First-principles data

LiWPt6 (P4/mmm, no. 123) by r2SCAN -> optical reflectivity R at 450 nm 67 %, optical reflectivity R at 550 nm 64 %, optical reflectivity R at 633 nm 61 %, optical reflectivity R at 650 nm 61 %
C10H7Br3N2O (P-1) by r²SCAN+rVV10 -> E_form 0.00 eV atom⁻¹